DFT results

LaYAl2Se6 (space group R32)
functional: DFT-PBEsol
lowest Γ-point phonon frequency excluding acoustic modes (imaginary reported as negative): -95.23 cm^-1

CdPbSe2 (space group P3m1), lattice fixed to that of CdHgSe2
functional: PET-OMat-S (machine-learned potential)
lowest Γ-point phonon frequency excluding acoustic modes (imaginary reported as negative): -25.46 cm^-1